DFT results

## Ag2AlBO4 (space group Pca2_1)
r²SCAN results
enthalpy of formation: -1.85 eV atom⁻¹

## V12Ni3Ga4N4S (space group R3)
r²SCAN results
magnetic moment per atom: 0.00 μ_B/atom

## Mn2Si3O8 (space group P-4)
r²SCAN+U results
bulk modulus B: 54 GPa

## CaMn3Ge (space group P4/nmm)
r²SCAN results
magnetic moment per atom: 0.00 μ_B/atom

## Ag2ZnSb (space group P2/m)
r²SCAN+rVV10 results
ΔE vs. competing phases: 34 meV/atom
electronic DOS g(EF): 0.25 per eV per atom

## Co3Ni4 (space group Cmcm)
r²SCAN results
magnetic moment per atom: 1.23 μ_B/atom

## LiCu3O4 (space group C2/m)
r²SCAN+U results
bulk modulus B: 112 GPa

## YFeIr (space group P4122)
r²SCAN results
enthalpy of formation: -0.57 eV atom⁻¹

## TiGeO4 (space group P2_1/c)
r²SCAN results
bulk modulus B: 244 GPa

## Zr(HPO4)F2 (space group P2)
r²SCAN results
shear modulus G: 23 GPa
Young's modulus: 58 GPa

## PdHfO4 (space group P2_1/c)
r²SCAN results
ρ: 8.31 g/cm^3
ΔE vs. competing phases: 75 meV/atom
cohesive energy Ec: 5.69 eV atom⁻¹

## SrZnSn5 (space group R3m)
r²SCAN results
enthalpy of formation: -0.20 eV atom⁻¹

## MgB2O4 (space group C2/c)
diffusion Monte Carlo on cohesion (with LDA's fixed nodes) results
diffusion Monte Carlo cohesive energy: 6.32 eV atom⁻¹

## Sc2RhO5 (space group C2/m)
r²SCAN results
enthalpy of formation: -2.59 eV atom⁻¹

## Sr2ZnSiS5 (space group P2_1/c)
r²SCAN results
enthalpy of formation: -1.59 eV atom⁻¹

## K2NaMnH6 (space group Fm-3m)
r²SCAN results
ρ: 1.98 g/cm^3
ΔE vs. competing phases: 4 meV/atom
cohesive energy Ec: 2.23 eV atom⁻¹
electronic DOS g(EF): 0.16 per eV per atom

## CuTe2Cl (space group Cmce)
optB86b-vdW results
magnetic moment per atom: 0.00 μ_B/atom

## Mo2O3 (molybdenum(III) oxide) (space group P6_322)
r²SCAN+U results
maximum local magnetic moment: 1.68 μB
saturation magnetization: 0.00 T
energy change from FM to the most stable non-FM ordering: -401 meV per magnetic atom

## ErFe4Si2 (space group Pnnm)
r²SCAN results
remark: 4f moments left out; the magnetic order is undecided
magnetic moment per atom: 1.29 μ_B/atom

## ordered Ta0.5Nb0.5Mn2Sn (space group P4/mmm)
r²SCAN results
magnetic moment per atom: 1.36 μ_B/atom

## MnCo4Ir2B5 (space group P-3m1)
r²SCAN results
enthalpy of formation: -0.09 eV atom⁻¹

## lammerite (copper(II) arsenate) (space group P2_1/c)
r²SCAN+U results
remark: the magnetic order is undecided
magnetic moment per atom: 0.08 μ_B/atom

## Li3In2Se4F (space group P-421m)
r²SCAN results
atomic volume: 22.7 Å³ per atom

## CoAl2Si (space group Cmcm)
r²SCAN results
magnetic moment per atom: 0.00 μ_B/atom